First-principles data

In5NP3As (No. 160); WC (remark: doubtful: it includes the strain energy of another functional's geometry); heat of formation -0.07 eV per atom
R-niobium pentoxide; BLYP (remark: doubtful: it includes the strain energy of another functional's geometry); heat of formation -2.80 eV per atom; vs measured: Nb2O5 (phase not stated): formation enthalpy -462.96 kcal/mol (298 K)
Ba3CaMg (No. 63); r²SCAN; heat of formation 0.04 eV per atom
ZrMnIn3 (No. 10); HSE06 (remark: not the ground state); heat of formation -0.19 eV per atom
CsMnVCl6 (No. 149); r2SCAN+rVV10 (remark: doubtful: it includes the strain energy of another functional's geometry); heat of formation -1.83 eV per atom
MnAs2F12 (P-1); HSE06 (remark: doubtful: it includes the strain energy of another functional's geometry); heat of formation -2.34 eV per atom
Fe6GaGe (No. 225); r2SCAN-L; heat of formation -0.11 eV per atom
Ba3Ag2Sn2 (C2/m); LDA; heat of formation -0.54 eV per atom
Ca2ScTaO6 (No. 225); MACE-MPA-0 (machine-learned potential); heat of formation -3.24 eV per atom
La3AgO6 (P2/m); r²SCAN; heat of formation -2.86 eV per atom
KSn2Se4 (No. 8); r2SCAN+D3(BJ) (remark: doubtful: it includes the strain energy of another functional's geometry); heat of formation -0.71 eV per atom
Nb2TaV2Al (No. 12); r²SCAN; heat of formation -0.10 eV per atom